Relaxed structures from a DFT study of the recoil ejection of F from the surface of initially bare Ge(100), with buckled dimers (p(2×2)), then modified (added HF: 3.1 per nm²)

They can include metastable forms, forms that only their symmetry keeps from distorting, and reference structures, such as a clean host or a free molecule. Many lattices were held, and may come from another functional. Learned potentials proposed many of the starting structures, and made any amorphous part.

A slab (4 F, 56 Ge and 20 H atoms), relaxed in r2SCAN with the first 32 atoms held:
80
Lattice="11.3135 0 0 0 11.3135 0 0 0 24.8" pbc="T T F"
H 3.683 0.842 2.007
H 9.322 0.855 2
H 4.815 1.974 2.007
H 10.459 1.992 2
H 0.855 3.665 2
H 6.498 3.683 2.007
H 1.992 4.802 2
H 7.63 4.815 2.007
H 3.665 6.511 2
H 9.34 6.498 2.007
H 4.802 7.649 2
H 10.472 7.63 2.007
H 0.842 9.34 2.007
H 6.511 9.322 2
H 1.974 10.472 2.007
H 7.649 10.459 2
Ge 2.828 0 2.938
Ge 8.485 0 2.938
Ge 0 2.828 2.938
Ge 5.657 2.828 2.938
Ge 2.828 5.657 2.938
Ge 8.485 5.657 2.938
Ge 0 8.485 2.938
Ge 5.657 8.485 2.938
Ge 1.414 1.414 4.353
Ge 7.071 1.414 4.353
Ge 4.243 4.243 4.353
Ge 9.899 4.243 4.353
Ge 1.414 7.071 4.353
Ge 7.071 7.071 4.353
Ge 4.243 9.899 4.353
Ge 9.899 9.899 4.353
Ge 11.292 0.021 5.762
Ge 2.811 2.846 5.759
Ge 8.502 2.812 5.759
Ge 0.02 5.637 5.763
Ge 5.636 5.678 5.762
Ge 2.845 8.469 5.759
Ge 8.467 8.503 5.759
Ge 5.677 11.293 5.762
Ge 4.243 1.414 7.101
Ge 7.069 4.245 7.101
Ge 9.9 7.071 7.101
Ge 1.413 9.901 7.101
Ge 9.895 1.42 7.251
Ge 1.419 4.24 7.251
Ge 4.239 7.077 7.251
Ge 7.076 9.897 7.251
Ge 2.828 0.001 8.478
Ge 5.656 2.829 8.477
Ge 8.485 5.657 8.478
Ge 0 8.486 8.477
Ge 8.486 0.002 8.713
Ge 0 2.83 8.713
Ge 2.829 5.659 8.713
Ge 5.657 8.487 8.713
Ge 1.466 1.331 10.031
Ge 6.987 1.467 10.031
Ge 4.327 4.193 10.032
Ge 9.849 4.328 10.032
Ge 7.123 6.988 10.031
Ge 1.33 7.124 10.031
Ge 9.984 9.849 10.032
Ge 4.192 9.985 10.032
Ge 3.374 2.284 11.242
Ge 7.94 3.375 11.242
Ge 9.031 7.94 11.243
Ge 2.283 9.031 11.242
Ge 5.149 0.51 11.329
Ge 6.166 5.15 11.329
Ge 10.806 6.166 11.329
Ge 0.509 10.806 11.329
H 5.515 0.144 12.777
H 5.799 5.516 12.776
H 11.172 5.8 12.777
H 0.142 11.173 12.777
F 2.914 2.739 12.898
F 8.396 2.913 12.896
F 8.572 8.395 12.898
F 2.739 8.569 12.897

A slab (4 F, 56 Ge and 20 H atoms), relaxed in PBEsol with the first 32 atoms held:
80
Lattice="11.3135 0 0 0 11.3135 0 0 0 24.9" pbc="T T F"
H 3.683 0.842 2.007
H 9.322 0.855 2
H 4.815 1.974 2.007
H 10.459 1.992 2
H 0.855 3.665 2
H 6.498 3.683 2.007
H 1.992 4.802 2
H 7.63 4.815 2.007
H 3.665 6.511 2
H 9.34 6.498 2.007
H 4.802 7.649 2
H 10.472 7.63 2.007
H 0.842 9.34 2.007
H 6.511 9.322 2
H 1.974 10.472 2.007
H 7.649 10.459 2
Ge 2.828 0 2.938
Ge 8.485 0 2.938
Ge 0 2.828 2.938
Ge 5.657 2.828 2.938
Ge 2.828 5.657 2.938
Ge 8.485 5.657 2.938
Ge 0 8.485 2.938
Ge 5.657 8.485 2.938
Ge 1.414 1.414 4.353
Ge 7.071 1.414 4.353
Ge 4.243 4.243 4.353
Ge 9.899 4.243 4.353
Ge 1.414 7.071 4.353
Ge 7.071 7.071 4.353
Ge 4.243 9.899 4.353
Ge 9.899 9.899 4.353
Ge 11.295 0.018 5.772
Ge 2.811 2.845 5.766
Ge 8.502 2.811 5.766
Ge 0.018 5.639 5.772
Ge 5.639 5.675 5.772
Ge 2.845 8.468 5.766
Ge 8.468 8.502 5.766
Ge 5.675 11.296 5.772
Ge 4.241 1.416 7.122
Ge 7.073 4.241 7.122
Ge 9.898 7.073 7.122
Ge 1.416 9.898 7.122
Ge 9.895 1.418 7.262
Ge 1.418 4.239 7.262
Ge 4.239 7.075 7.262
Ge 7.075 9.895 7.262
Ge 2.828 0 8.508
Ge 5.656 2.829 8.508
Ge 8.485 5.657 8.508
Ge -0.001 8.486 8.508
Ge 8.485 0 8.729
Ge 0 2.829 8.73
Ge 2.828 5.657 8.729
Ge 5.657 8.486 8.73
Ge 1.456 1.329 10.06
Ge 6.985 1.457 10.06
Ge 4.327 4.201 10.061
Ge 9.857 4.328 10.061
Ge 7.113 6.986 10.061
Ge 1.329 7.113 10.06
Ge 9.984 9.858 10.061
Ge 4.2 9.985 10.061
Ge 3.38 2.277 11.26
Ge 7.933 3.381 11.26
Ge 9.037 7.933 11.26
Ge 2.276 9.037 11.26
Ge 5.153 0.505 11.372
Ge 6.161 5.153 11.372
Ge 10.81 6.162 11.372
Ge 0.504 10.81 11.372
H 5.522 0.136 12.834
H 5.792 5.523 12.835
H 11.179 5.793 12.834
H 0.135 11.18 12.835
F 2.929 2.727 12.932
F 8.383 2.928 12.931
F 8.586 8.384 12.932
F 2.726 8.584 12.931

A slab (4 F, 56 Ge and 20 H atoms), relaxed in RPBE with the first 32 atoms held:
80
Lattice="11.3135 0 0 0 11.3135 0 0 0 24.9" pbc="T T F"
H 3.683 0.842 2.007
H 9.322 0.855 2
H 4.815 1.974 2.007
H 10.459 1.992 2
H 0.855 3.665 2
H 6.498 3.683 2.007
H 1.992 4.802 2
H 7.63 4.815 2.007
H 3.665 6.511 2
H 9.34 6.498 2.007
H 4.802 7.649 2
H 10.472 7.63 2.007
H 0.842 9.34 2.007
H 6.511 9.322 2
H 1.974 10.472 2.007
H 7.649 10.459 2
Ge 2.828 0 2.938
Ge 8.485 0 2.938
Ge 0 2.828 2.938
Ge 5.657 2.828 2.938
Ge 2.828 5.657 2.938
Ge 8.485 5.657 2.938
Ge 0 8.485 2.938
Ge 5.657 8.485 2.938
Ge 1.414 1.414 4.353
Ge 7.071 1.414 4.353
Ge 4.243 4.243 4.353
Ge 9.899 4.243 4.353
Ge 1.414 7.071 4.353
Ge 7.071 7.071 4.353
Ge 4.243 9.899 4.353
Ge 9.899 9.899 4.353
Ge 11.299 0.014 5.834
Ge 2.814 2.843 5.827
Ge 8.5 2.814 5.827
Ge 0.014 5.643 5.834
Ge 5.643 5.671 5.834
Ge 2.843 8.471 5.827
Ge 8.471 8.499 5.827
Ge 5.671 11.299 5.834
Ge 4.241 1.417 7.249
Ge 7.074 4.241 7.249
Ge 9.897 7.074 7.249
Ge 1.417 9.897 7.249
Ge 9.896 1.417 7.371
Ge 1.417 4.239 7.37
Ge 4.239 7.074 7.371
Ge 7.074 9.896 7.37
Ge 2.828 0 8.692
Ge 5.656 2.83 8.691
Ge 8.485 5.657 8.692
Ge 0 8.486 8.691
Ge 8.485 0 8.889
Ge 0 2.829 8.889
Ge 2.828 5.657 8.889
Ge 5.657 8.485 8.889
Ge 1.452 1.336 10.282
Ge 6.991 1.452 10.281
Ge 4.321 4.206 10.282
Ge 9.861 4.321 10.282
Ge 7.108 6.992 10.282
Ge 1.334 7.109 10.281
Ge 9.978 9.862 10.282
Ge 4.204 9.978 10.282
Ge 3.366 2.29 11.55
Ge 7.946 3.367 11.55
Ge 9.023 7.947 11.55
Ge 2.289 9.023 11.55
Ge 5.174 0.482 11.653
Ge 6.139 5.175 11.654
Ge 10.831 6.139 11.653
Ge 0.482 10.832 11.654
H 5.592 0.066 13.097
H 5.721 5.593 13.098
H 11.249 5.722 13.097
H 0.065 11.25 13.098
F 2.856 2.801 13.216
F 8.457 2.856 13.216
F 2.8 8.512 13.216
F 8.513 8.457 13.216
